DFT results

## Cu2GeTe3 (space group Cc)
r2SCAN+rVV10 results
bulk modulus: 58 GPa

## Zn2Ni3SbO8 (space group R-3m, #166)
r²SCAN results
bulk modulus: 178 GPa

## Mn3CoRu2As3 (space group Amm2)
r²SCAN results
bulk modulus: 152 GPa

## HgZr(AsO4)2 (space group C2/m, #12)
r2SCAN+rVV10 results
bulk modulus: 45 GPa

## RuNbO4 (space group Cmmm)
r²SCAN results
bulk modulus: 246 GPa

## Co4Ga3Sn (space group R-3m, #166)
r²SCAN results
bulk modulus: 165 GPa

## rutile SnO2 (space group P42/mnm)
r²SCAN results
bulk modulus: 208 GPa
expt.: bulk modulus = 205 GPa

## ordered Zr0.5Ti1.5Ge (space group I4mm, #107)
r²SCAN results
bulk modulus: 130 GPa

## Zr3Sn4Sb2 (space group C2, #5)
r²SCAN results
bulk modulus: 96 GPa

## Ti3Nb3N (space group Fd-3m)
r²SCAN results
bulk modulus: 162 GPa

## FeCr8Mo7F48 (space group R-3, #148)
r2SCAN+U results
bulk modulus: 33 GPa

## MnIn7As8S32 (space group I-4)
r2SCAN+rVV10 results
bulk modulus: 23 GPa

## Sc5Co (space group C2/m, #12)
r²SCAN results
bulk modulus: 60 GPa

## L12 Pd3Sn
GGA-PBEsol results
bulk modulus: 179 GPa

## Fe11Ir5 (space group P4/mmm, #123)
r²SCAN results
bulk modulus: 226 GPa

## CsYCdSe3 (space group Cmcm, #63)
r²SCAN results
bulk modulus: 25 GPa